Calculated properties

Rb₅CuSb₂ (space group R-3m); r²SCAN; mean atomic volume: 40 Å³ per atom